{"compound": "BaAl2ZrO6", "space_group": "R-3", "method": "SevenNet-l3i5+D3(BJ) (machine-learned potential)", "shear modulus (Hill average) [GPa]": 48.60, "Young's modulus (Hill average) [GPa]": 126.4, "elastic constant C11 [GPa]": 239.6, "elastic constant C12 [GPa]": 86.51, "elastic constant C13 [GPa]": 40.06, "elastic constant C33 [GPa]": 165.3}
{"compound": "Mn3Al2Si", "space_group": "No. 65", "method": "PET-OMat-S (machine-learned potential)", "shear modulus (Hill average) [GPa]": 76.66, "Young's modulus (Hill average) [GPa]": 193.2, "Poisson's ratio (Hill average)": 0.260, "longitudinal speed of sound in a polycrystal [km/s]": 6.613, "transverse speed of sound in a polycrystal [km/s]": 3.765, "elastic Debye temperature [K]": 535.0}
{"compound": "BeCP2", "space_group": "No. 122", "method": "r2SCAN meta-GGA", "shear modulus (Hill average) [GPa]": 19.72, "Young's modulus (Hill average) [GPa]": 51.57, "elastic constant C11 [GPa]": 48.72, "elastic constant C12 [GPa]": 22.12, "elastic constant C13 [GPa]": 45.68}
{"compound": "PtSTe", "space_group": "No. 216", "method": "SevenNet-0 (machine-learned potential)", "shear modulus (Hill average) [GPa]": 3.38, "Young's modulus (Hill average) [GPa]": 9.69, "elastic constant C11 [GPa]": 24.73, "elastic constant C12 [GPa]": 23.57, "elastic constant C44 [GPa]": 8.68, "Poisson's ratio (Hill average)": 0.433}
{"compound": "Ti2SiGe", "space_group": "No. 12", "method": "PET-OMat-S (machine-learned potential)", "shear modulus (Hill average) [GPa]": 44.43, "Young's modulus (Hill average) [GPa]": 118.8, "Poisson's ratio (Hill average)": 0.337, "longitudinal speed of sound in a polycrystal [km/s]": 5.846, "transverse speed of sound in a polycrystal [km/s]": 2.902, "elastic Debye temperature [K]": 389.2}
{"compound": "RbRuF6", "space_group": "No. 166", "method": "r2SCAN meta-GGA", "shear modulus (Hill average) [GPa]": 9.07, "Young's modulus (Hill average) [GPa]": 23.86, "elastic constant C11 [GPa]": 44.05, "elastic constant C12 [GPa]": 17.37, "elastic constant C13 [GPa]": 7.40, "elastic constant C33 [GPa]": 42.61}
{"compound": "AlGa2N2P", "space_group": "No. 44", "method": "SevenNet-l3i5 (machine-learned potential)", "shear modulus (Hill average) [GPa]": 49.02, "Young's modulus (Hill average) [GPa]": 124.8, "Poisson's ratio (Hill average)": 0.273, "Vickers hardness (empirical estimate) [GPa]": 7.401, "longitudinal speed of sound in a polycrystal [km/s]": 5.881, "transverse speed of sound in a polycrystal [km/s]": 3.288}
{"compound": "ScRh2CoB", "space_group": "No. 123", "method": "PET-OMat-S (machine-learned potential)", "shear modulus (Hill average) [GPa]": 97.58, "Young's modulus (Hill average) [GPa]": 248.2, "elastic constant C11 [GPa]": 382.1, "elastic constant C12 [GPa]": 95.14, "elastic constant C13 [GPa]": 89.47, "elastic constant C33 [GPa]": 322.8}
{"compound": "Ba2PbBi2", "space_group": "No. 36", "method": "PET-OMat-S (machine-learned potential)", "shear modulus (Hill average) [GPa]": 7.67, "Young's modulus (Hill average) [GPa]": 20.33, "Poisson's ratio (Hill average)": 0.326, "longitudinal speed of sound in a polycrystal [km/s]": 2.064, "transverse speed of sound in a polycrystal [km/s]": 1.049, "elastic Debye temperature [K]": 100.0}
{"compound": "WAu3", "space_group": "No. 59", "method": "EAM (force field)", "shear modulus (Hill average) [GPa]": 30.49, "Young's modulus (Hill average) [GPa]": 86.20, "Poisson's ratio (Hill average)": 0.413, "longitudinal speed of sound in a polycrystal [km/s]": 3.354, "transverse speed of sound in a polycrystal [km/s]": 1.289, "elastic Debye temperature [K]": 167.5}
{"compound": "YGeTaO6", "space_group": "No. 149", "method": "DFT (PBEsol)", "shear modulus (Hill average) [GPa]": 74.77, "Young's modulus (Hill average) [GPa]": 195.0, "elastic constant C11 [GPa]": 314.8, "elastic constant C12 [GPa]": 146.6, "elastic constant C13 [GPa]": 109.0}
{"compound": "Ti2Fe2Rh2AlGa", "space_group": "No. 115", "method": "r2SCAN meta-GGA", "shear modulus (Hill average) [GPa]": 128.0, "Young's modulus (Hill average) [GPa]": 320.4, "elastic constant C11 [GPa]": 386.6, "elastic constant C12 [GPa]": 125.7, "elastic constant C13 [GPa]": 132.5}
{"compound": "Sn2PbCdSe4", "space_group": "No. 65", "method": "PET-OMat-S (machine-learned potential)", "shear modulus (Hill average) [GPa]": 21.63, "Young's modulus (Hill average) [GPa]": 56.67, "Poisson's ratio (Hill average)": 0.310, "longitudinal speed of sound in a polycrystal [km/s]": 3.443, "transverse speed of sound in a polycrystal [km/s]": 1.806, "elastic Debye temperature [K]": 199.7}
{"compound": "NiPt3Te4", "space_group": "No. 69", "method": "SevenNet-l3i5 (machine-learned potential)", "shear modulus (Hill average) [GPa]": 16.63, "Young's modulus (Hill average) [GPa]": 46.40, "Poisson's ratio (Hill average)": 0.395, "longitudinal speed of sound in a polycrystal [km/s]": 3.235, "transverse speed of sound in a polycrystal [km/s]": 1.345, "elastic Debye temperature [K]": 152.8}
{"compound": "Cs2Zn2BiP", "space_group": "P-6m2", "method": "SevenNet-0 (machine-learned potential)", "shear modulus (Hill average) [GPa]": 5.80, "Young's modulus (Hill average) [GPa]": 15.93, "elastic constant C11 [GPa]": 42.33, "elastic constant C12 [GPa]": 36.28, "elastic constant C13 [GPa]": 7.34, "elastic constant C33 [GPa]": 24.06}
{"compound": "In5Br4I", "space_group": "C2/m", "method": "PET-MAD-S 1.6 (machine-learned potential)", "shear modulus (Hill average) [GPa]": 4.99, "Young's modulus (Hill average) [GPa]": 13.64, "Poisson's ratio (Hill average)": 0.367, "longitudinal speed of sound in a polycrystal [km/s]": 2.281, "transverse speed of sound in a polycrystal [km/s]": 1.045, "elastic Debye temperature [K]": 105.1}
{"compound": "FePtAl", "space_group": "P63/mmc", "method": "MACE-MPA-0 (machine-learned potential)", "shear modulus (Hill average) [GPa]": 40.80, "Young's modulus (Hill average) [GPa]": 113.7, "elastic constant C11 [GPa]": 270.1, "elastic constant C12 [GPa]": 186.3, "elastic constant C13 [GPa]": 99.13, "elastic constant C33 [GPa]": 291.5}
{"compound": "PdGeS", "space_group": "No. 29", "method": "PET-MAD-S 1.6 (machine-learned potential)", "shear modulus (Hill average) [GPa]": 56.88, "Young's modulus (Hill average) [GPa]": 146.5, "Poisson's ratio (Hill average)": 0.288, "longitudinal speed of sound in a polycrystal [km/s]": 5.320, "transverse speed of sound in a polycrystal [km/s]": 2.905, "elastic Debye temperature [K]": 372.7}
{"compound": "Mg2Hg5Se2Te5", "space_group": "R3m", "method": "PET-OMat-S (machine-learned potential)", "shear modulus (Hill average) [GPa]": 14.24, "Young's modulus (Hill average) [GPa]": 37.61, "elastic constant C11 [GPa]": 58.78, "elastic constant C12 [GPa]": 24.81, "elastic constant C13 [GPa]": 22.31, "elastic constant C33 [GPa]": 57.97}
{"compound": "2H-Si", "measured": "Si (Fd-3m): shear modulus = 64.5 GPa, Young's modulus = 179 GPa (single crystal, 298 K, whisker)", "method": "CHGNet 0.3.0 (machine-learned potential)", "shear modulus (Hill average) [GPa]": 46.88, "Young's modulus (Hill average) [GPa]": 118.7, "elastic constant C11 [GPa]": 144.6, "elastic constant C12 [GPa]": 58.88, "elastic constant C13 [GPa]": 47.79, "elastic constant C33 [GPa]": 163.1}
{"compound": "LuScO3", "space_group": "No. 161", "method": "r2SCAN meta-GGA", "shear modulus (Hill average) [GPa]": 82.10, "Young's modulus (Hill average) [GPa]": 212.3, "elastic constant C11 [GPa]": 315.6, "elastic constant C12 [GPa]": 151.2, "elastic constant C13 [GPa]": 106.3, "elastic constant C33 [GPa]": 221.6}
{"compound": "Au5NiAs", "space_group": "No. 123", "method": "DFT-LDA", "remark": "doubtful", "shear modulus (Hill average) [GPa]": 25.32, "Young's modulus (Hill average) [GPa]": 71.72, "Poisson's ratio (Hill average)": 0.416, "longitudinal speed of sound in a polycrystal [km/s]": 3.378, "transverse speed of sound in a polycrystal [km/s]": 1.279, "elastic Debye temperature [K]": 167.6}
{"compound": "Cs2TlBr3", "space_group": "Immm", "method": "PET-OMat-S (machine-learned potential)", "shear modulus (Hill average) [GPa]": 5.61, "Young's modulus (Hill average) [GPa]": 14.50, "Poisson's ratio (Hill average)": 0.292, "longitudinal speed of sound in a polycrystal [km/s]": 2.123, "transverse speed of sound in a polycrystal [km/s]": 1.151, "elastic Debye temperature [K]": 106.4}
{"compound": "Au2AlGaO4", "space_group": "No. 166", "method": "MACE-MPA-0+D3(BJ) (machine-learned potential)", "shear modulus (Hill average) [GPa]": 61.87, "Young's modulus (Hill average) [GPa]": 164.5, "elastic constant C11 [GPa]": 247.2, "elastic constant C12 [GPa]": 104.0, "elastic constant C13 [GPa]": 92.07, "elastic constant C33 [GPa]": 401.1}
{"compound": "CoIr2Pd3", "space_group": "No. 155", "method": "SevenNet-0 (machine-learned potential)", "shear modulus (Hill average) [GPa]": 54.55, "Young's modulus (Hill average) [GPa]": 150.9, "elastic constant C11 [GPa]": 297.3, "elastic constant C12 [GPa]": 208.2, "elastic constant C13 [GPa]": 141.2, "elastic constant C33 [GPa]": 363.5}
{"compound": "Fe7Pt", "space_group": "I4/mmm", "method": "EAM (force field)", "shear modulus (Hill average) [GPa]": 88.55, "Young's modulus (Hill average) [GPa]": 232.1, "elastic constant C11 [GPa]": 354.0, "elastic constant C12 [GPa]": 94.26, "elastic constant C13 [GPa]": 169.2, "elastic constant C33 [GPa]": 265.7}
{"compound": "C26H8Br2F14N2O4", "space_group": "P-1", "method": "rVV10", "shear modulus (Hill average) [GPa]": 4.10, "Young's modulus (Hill average) [GPa]": 11.24, "Poisson's ratio (Hill average)": 0.370}
{"compound": "HgCd3SeTe3", "space_group": "Cm", "method": "DFT (PBEsol)", "shear modulus (Hill average) [GPa]": 13.56, "Young's modulus (Hill average) [GPa]": 36.80, "Poisson's ratio (Hill average)": 0.357, "longitudinal speed of sound in a polycrystal [km/s]": 3.103, "transverse speed of sound in a polycrystal [km/s]": 1.462, "elastic Debye temperature [K]": 153.2}
{"compound": "Mg5Se4Te", "space_group": "No. 87", "method": "PET-OMAD-S+D3(BJ) (machine-learned potential)", "shear modulus (Hill average) [GPa]": 43.44, "Young's modulus (Hill average) [GPa]": 106.7, "elastic constant C11 [GPa]": 131.6, "elastic constant C12 [GPa]": 35.87, "elastic constant C13 [GPa]": 29.56, "elastic constant C33 [GPa]": 135.9}
{"compound": "Rb5RhSO2", "space_group": "No. 123", "method": "SevenNet-l3i5+D3(BJ) (machine-learned potential)", "shear modulus (Hill average) [GPa]": 8.76, "Young's modulus (Hill average) [GPa]": 23.51, "elastic constant C11 [GPa]": 43.38, "elastic constant C12 [GPa]": 8.48, "elastic constant C13 [GPa]": 15.22, "elastic constant C33 [GPa]": 65.97}
{"compound": "W4Te3Se5", "space_group": "No. 8", "method": "PET-MAD-S 1.6+D3(BJ) (machine-learned potential)", "shear modulus (Hill average) [GPa]": 26.00, "Young's modulus (Hill average) [GPa]": 64.28, "Poisson's ratio (Hill average)": 0.236}
{"compound": "Cd3ZnTe2Se2", "space_group": "No. 6", "system": "P1-type order, 58% pairs of dissimilar atoms", "method": "PET-OMAD-S (machine-learned potential)", "shear modulus (Hill average) [GPa]": 16.10, "Young's modulus (Hill average) [GPa]": 43.35, "highest zone-centre vibration of the computed cell [cm⁻¹]": 211.5, "energy relative to the C2 order [meV/atom]": 5.647, "Poisson's ratio (Hill average)": 0.346, "longitudinal speed of sound in a polycrystal [km/s]": 3.450}